1. wurtzite AlN (P63mc), Ge on N's site, charge 0, spin 1/2, about C1 symmetry, nucleus: N with 4 Al at 1.87 to 1.89 Å, 3.13 Å from the atom with the most spin, mean of 2 alike: DFT-HSE06 integrated p spin density inside the atomic PAW sphere 0.019 electrons
2. tetragonal (P42/nmc) ZrO2 with Ce on 12.5% of the cation sites, with the dopants clustered on neighbouring sites, stress-free, Zr28Ce4O64 cell: r²SCAN+rVV10 mass per unit volume 6.244 g cm⁻³, effective polar phonon frequency ω<sub>eff</sub> 207 cm-1
3. alpha-quartz SiO<sub>2</sub> (#154), V<sub>O</sub>–P<sub>Si</sub> complex, M<sub>tot</sub> = 0 μ_B at q = +3, M<sub>tot</sub> = 1 μ_B at q = +2, metastable state at q = +3: DD-r²SCAN (remark: the pair isn't bound at some charges; an unsure charge correction) (3+/2+) triple donor level above the valence band 1.81 eV, (3+/2+) triple donor level below the conduction band 8.77 eV
4. amorphous In-Ga-O with In:Ga = 1:1, In atom (neighbours O at 2.07, 2.13, 2.13 and 2.18 Å; nearest metal Ga at 2.95 Å; 1.92 Å from the defect) at an O vacancy (charge +1; the missing O was bonded to 2 In and 1 Ga; nearest metals Ga at 1.7 Å, In at 1.9 Å, In at 2.7 Å, Ga at 3.1 Å and Ga at 3.2 Å): HSE06 on r²SCAN geometries (remark: a learned potential made the glass; this form is never the stable one in HSE06) s-channel spin population in the atom's projector augmented-wave sphere 0.051 electrons, p component of the local spin magnetization in the PAW sphere 0.049 electrons, spin-up minus spin-down d occupation in the atom's PAW sphere 0.015 electrons
5. TiB2 (P6/mmm), Si migration by the interstitial mechanism: DFT-r2SCAN net Bader charge of the Si atom in the transition state 1.04 e, μ(Si) at the transition state 0.0 μ_B, transition-state relaxation volume 19.0 Å³, closest Si-B contact in the saddle-point configuration 1.92 Å, closest Si-Ti contact in the saddle-point configuration 2.04 Å
6. NiSi (#62), random distribution of B on the Si sublattice, 6% of Si sites, equivalent to 3.1 per 100 total lattice sites, no thermal vibrations, isotropic average: PBEsol + Kubo-Greenwood (remark: not checked against measurements; the extrapolation to zero broadening is over 20% unsure) residual electrical resistivity 10.6 μΩ-cm, residual electrical resistivity normalized by defect concentration 3.4 μΩ cm per % of sites
7. the aqueous cleavage of the Zn-O bond of Zn(OH)(H2O)2-OGa(OH)2(H2O) (a cluster model of an oxide of In, Ga, Zn or Sn, such as IGZO or ITO) by HCl, 3 further explicit waters, etchant at 1 mol/L, its parts already together, a path on which the metal first binds the new group: ωB97M-V/SMD//B3LYP-D4 (remark: this method missed its lab check; the change with temperature is unreliable; the metal has fewer neighbors than in many solids, so may react far more easily than its film; the metal may hold too few waters; ωB97M-V's barriers on metals are below measured ones; forms with a further bridge, which can be much lower, were left out) ΔG‡(80 °C, largest rise from reactants or any earlier minimum) 19.1 kJ mol⁻¹, log10 of the pseudo-first-order Eyring rate constant per bond in s⁻¹ at 80 °C and 1 mol/L preassociated etchant 10.0
8. o-Hf<sub>0.5</sub>Zr<sub>0.5</sub>O<sub>2</sub>(100)/a-SiO<sub>2</sub> heterostructure, O atom (bonded to 1 Si at 1.61 Å and 1 Zr at 2.06 Å with an angle of 122°; 2.5 Å from the defect's centre; 0.5 Å into the amorphous SiO2 from the interface) at an O vacancy (charge -2; 1.8 Å into the orthorhombic Hf0.5Zr0.5O2 from the interface) in a stack: PBEsol ΔSCF on HSE06 geometries (remark: atoms' shifts narrowly missed their lab check; one small model of the interface; the alloy is an ordered stand-in) change in the same atom's O 1s binding energy on introducing the defect -0.40 eV, O 1s binding-energy shift excluding final-state screening, vs. the same atom with no defect -0.23 eV, final-state relaxation contribution to the O 1s BE shift vs. the same atom with no defect -0.17 eV
9. gas-phase dissociative ionization e⁻ + TiMeCl → TiCl⁺ + CH3 + 2 e⁻: ωB97M-V//ωB97X-D3(BJ) (remark: not checked against measurements) thermochemical onset at 0 K 9.67 eV
10. a-Al<sub>2</sub>O<sub>3</sub>/a-InGaZnO<sub>4</sub> stack, added N atom (bonded to 1 O at 1.21 Å, 1 Ga at 2.05 Å and 1 In at 2.33 Å; 2.7 Å into the amorphous InGaZnO4 from the interface) at an O vacancy with added N (charge +3; spin moment 2 μB; 2.7 Å into the amorphous InGaZnO4 from the interface) in a stack: DFT-HSE06 (remark: one small model of the interface; includes a wider rearrangement of the stack; atoms move off their sites) nitrogen partial atomic charge (IAO scheme, ground state) -0.15 e
11. amorphous TiO<sub>2</sub> surface with an OH density of 4.1 nm⁻², reaction [C2H5O]* + HfCl4 → Cl* + [C2H5O]HfCl3 at a full inhibitor layer of ethanol (bound by EtOH + OH* → C2H5O* + H2O; 4.1 per nm²), simulation cell cross-section 1.46 nm²: ωB97M-V//r²SCAN+rVV10 (remark: not checked against measurements; one patch of a glass that a learned potential made) reaction energy including product desorption, relative to the separated reactants -0.06 eV
12. wurtzite ZnO with Na on 4.17% of the cation sites and Ga on 4.17% of the cation sites, stress-free, one quasi-random Zn44Na2Ga2O48 cell: r²SCAN+rVV10 ECN of O 3.9, mean interatomic distance from O to its bonded neighbors 1.964 Å
13. second transition state in the aqueous cleavage of the Si-O bond of Si(OH)2-O in the ring Si(OH)2O(SiH2O) (a cluster model of strained SiO2) by HF with H3O⁺, 3 further explicit waters, etchant at 1 mol/L, its parts already together, associative path; at this point: Si-O breaks and H transfer: B3LYP-D4/C-PCM d(Si–O) for the bond to the leaving group 1.926 Å, magnitude of the unstable-mode frequency 372 cm-1
14. CH4 adsorbed on Si(111), with one H on each top Si atom, coverage 0.87 per nm², intact: rev-vdW-DF2//r²SCAN+rVV10 (remark: not checked against measurements) energy of adsorption, negative when adsorption is favorable -0.09 eV
15. surface reaction SiBr<sub>2</sub>Cl(a) → SiBrCl(a) + Br(a) on the Si termination of TiSi(210) (unit cell axes b < c < a): r²SCAN+rVV10//rev-vdW-DF2 (remark: not checked against measurements) energy of reaction with all species adsorbed separately -0.08 eV
16. stepped Cu(100) surface with a single Rh adatom at a close-packed step: transition-state theory on PBEsol with r²SCAN+rVV10's prefactor (remark: the same calculation in r2SCAN+rVV10 missed its lab check on barriers; the adatom is metastable, as it's lower once it enters or rearranges the surface) Γ<sub>edge</sub> per path for hops along the step foot at 25 °C 18000 s⁻¹, Γ<sub>edge</sub> per path for hops along the step foot at 100 °C 840000 s⁻¹, Γ<sub>edge</sub> per path for hops along the step foot at 250 °C 6.6e+07 s⁻¹, Γ<sub>edge</sub> per path for hops along the step foot at 400 °C 7.4e+08 s⁻¹